Calculated properties

Within r2SCAN, Sr₄PoS₃ (Pm3̄m, no. 221) is found to have a hole eff. mass (directional harmonic avg.) of 0.417 m_e, a modulus of rigidity (Hill average) of 29.36 GPa, an isotropic Young's modulus in the Voigt–Reuss–Hill (VRH) scheme of 72.07 GPa, a frequency of the highest optical mode at Γ in the computed cell of 188.2 1/cm, a ΔE_mix vs. Fm3̄m SrPo and Fm3̄m SrS of 127.2 meV/atom and a Poisson's ratio (Hill) of 0.227. Within r2SCAN, SrAg₂Te₂ (I4/mmm, no. 139) is found to have a hole eff. mass (directional harmonic avg.) of 0.446 m_e. Zn₄Cd₆SeSTe₈ (P1, no. 1) was studied in mBEEF, where its hole eff. mass (directional harmonic avg.) equals 0.246 m_e. A 2D sheet of WMoS₄ (Pc, no. 7) (1L nanosheet) was studied in rev-vdW-DF2, where its hole eff. mass (directional harmonic avg.) equals 0.511 m_e. Within MS0, LiLuS₂ (I4₁/amd, no. 141) is found to have a hole eff. mass (directional harmonic avg.) of 0.577 m_e. Within r2SCAN, CdMgHg₂S₃Se (Pm, no. 6) is found to have a hole eff. mass (directional harmonic avg.) of 0.247 m_e and a ΔE_mix vs. Amm2 CdHg₃S₃Se and Amm2 CdMg₃S₃Se of 7.240 meV/atom. Li₄Sr₄BiSb₃ (I4mm, no. 107) was studied in r2SCAN+rVV10, where its hole eff. mass (directional harmonic avg.) equals 0.278 m_e. MgZnGeO₄ (Imma, no. 74) was studied in vdW-DF-C09 (remark: doubtful), where its hole eff. mass (directional harmonic avg.) equals 1.339 m_e. Mg₄Ac₄Ge₄I₃Br (Pm, no. 6) was studied in rev-vdW-DF2, where its hole eff. mass (directional harmonic avg.) equals 0.558 m_e and its ΔE_mix vs. R3̄m MgAcGeBr and R3̄m MgAcGeI equals 1.783 meV/atom. Within PBEsol, Sr₃CoC₃P₂N (Pm, no. 6) is found to have a hole eff. mass (directional harmonic avg.) of 0.678 m_e and a ΔE_mix vs. P63/m Sr₃CoC₃N₃ and P63/m Sr₃CoC₃P₃ of 10.32 meV/atom. Within r2SCAN, Ba₃Sr₃BiSb₂Cl₃ (Cm, no. 8) is found to have a hole eff. mass (directional harmonic avg.) of 0.618 m_e, a modulus of rigidity (Hill average) of 9.46 GPa, an isotropic Young's modulus in the Voigt–Reuss–Hill (VRH) scheme of 24.74 GPa, a ΔE_mix vs. R3m BaSrSbCl and R3m BaSrBiCl of -0.081 meV/atom, a Poisson's ratio (Hill) of 0.308 and a polycrystalline longitudinal sound velocity of 2.751 km s⁻¹. SrThCl₆ (R3̄, no. 148) was studied in r2SCAN (remark: doubtful), where its hole eff. mass (directional harmonic avg.) equals 3.725 m_e.